r2SCAN run on gallium(III) antimonide (#216), stretched along [100] with all other stress components relaxed to a constant 4 GPa hydrostatic pressure, stress and strain in excess of their hydrostatic values finished: enthalpy change ΔH at a tensile strain of 15% = 134.7 meV atom⁻¹, enthalpy change ΔH at a tensile strain of 17.5% = 181.5 meV atom⁻¹, enthalpy change ΔH at a tensile strain of 20% = 233.2 meV atom⁻¹, enthalpy change ΔH at a tensile strain of 22.5% = 288.1 meV atom⁻¹, enthalpy change ΔH at a tensile strain of 25% = 345.3 meV atom⁻¹, enthalpy change ΔH at a tensile strain of 26.5% = 380.0 meV atom⁻¹